Simulation summary

Task: estimate the AM05 result for Pt2AgB (110) (P21/m, monoclinic) (12.5 Å film).
Answer: calculated band gap 0.00 eV

Q: What does HSE06 hybrid DFT give for a (100) film of LaPtRhGe2 (about 8 Å thick (on the ordered crystal's own axes), with Ir for the outermost Pt)?
A: The calculated band gap is 0.00 eV.

Q: What does SCAN0 give for MgZn3Cd2S4Se2 (P1)?
A: The calculated band gap is 3.71 eV.

Q: What does HSE06 hybrid DFT give for the (100) surface of TiNbGe (I4/mmm) (11.2 Å film)?
A: The calculated band gap is 0.00 eV.

Task: estimate the HISS+SOC result for Rb3CoH6 (110) (Fm-3m, cubic) (8.9 Å film).
Answer: calculated band gap 3.51 eV

Q: What does HSE06 hybrid DFT give for CoPd2 (001) (C2/m, monoclinic) (17.8 Å film)?
A: The calculated band gap is 0.00 eV.

Task: estimate the DFT (PBEsol) result for CaScHf2N4 (110) (Imma, orthorhombic) (9.1 Å film).
Answer: calculated band gap 0.00 eV

Task: estimate the HSEsol result for CaS2C2O6F6 (R-3).
Answer: calculated band gap 8.49 eV

Task: estimate the DFT (PBEsol) result for Sc2Fe2CSn2 (C2/m, monoclinic).
Answer: calculated band gap 0.00 eV

Q: What does HSE06 hybrid DFT give for YSnSi (Fdd2, orthorhombic)?
A: The calculated band gap is 0.00 eV.

Task: estimate the DFT (PBEsol) result for LaNi2Ga (R-3m, rhombohedral).
Answer: calculated band gap 0.00 eV

Q: What does r2SCAN meta-GGA give for NbW3Mo2 (110) (Imma, orthorhombic) (6.1 Å film)?
A: The calculated band gap is 0.00 eV.

Task: estimate the r2SCAN+rVV10 result for LiP (010) (P21/c, monoclinic) (9.8 Å film).
Answer: calculated band gap 0.00 eV

Task: estimate the r2SCAN meta-GGA result for Sc3Zr (110) (P4/mmm, tetragonal) (4.5 Å film).
Answer: calculated band gap 0.00 eV

Task: estimate the N12 result for SrAu2Al2 (100) (P4/nmm, tetragonal) (6.7 Å film).
Answer: calculated band gap 0.00 eV

Q: What does HSE06 hybrid DFT give for La3LuCr4C2Si4 (Amm2, orthorhombic)?
A: The calculated band gap is 0.00 eV.

Q: What does r2SCAN-L give for hexagonal Sm2O3 (P-3m1, trigonal)?
A: The calculated band gap is 0.00 eV.
When Sm2O3 (phase not stated) is measured, the band gap is 4.9 eV.

Task: estimate the HSE12 result for Mn2CuAs2O8 (001) (P-1, triclinic) (18.5 Å film).
Answer: calculated band gap 3.44 eV

Q: What does HSEsol give for a (001) film of ScTiSi (about 7 Å thick (on the ordered crystal's own axes))?
A: The calculated band gap is 0.00 eV.

Q: What does HSE06 hybrid DFT give for the (110) surface of CaPtP (Pmc21) (7.7 Å film)?
A: The calculated band gap is 0.29 eV.

Q: What does HSE06 hybrid DFT give for Sc2PtSn (010) (P21/m, monoclinic) (8.8 Å film)?
A: The calculated band gap is 0.00 eV.

Task: estimate the HSE06 hybrid DFT result for a (110) film of Sr5MgIn4 (about 9 Å thick, with Hg for the outermost In).
Answer: calculated band gap 0.00 eV

Task: estimate the PBEsol+DMFT result for a (110) film of TiV2 (about 9 Å thick).
Answer: calculated band gap 0.00 eV

Task: estimate the r2SCAN+SOC result for Pd6SiSb2 (10-10) (P-62m, hexagonal) (18.1 Å film).
Answer: calculated band gap 0.00 eV